{"compound": "Pb3Se4", "space_group": "#55", "method": "HSE06 hybrid DFT", "calculated band gap [eV]": 0.00}
{"compound": "AlMo4GeC2", "space_group": "#187", "method": "r2SCAN meta-GGA", "resistivity at 300 K [μΩ cm]": 41.6}
{"compound": "Cu3AsSe4", "space_group": "#215", "system": "P = 0.5 GPa", "method": "DFT-LDA", "volume [Å³ per atom]": 20.6}
{"compound": "RuAl3", "space_group": "C2/c", "method": "HISS", "density of states within about 0.2 eV of the Fermi level [states/eV per atom]": 0.434}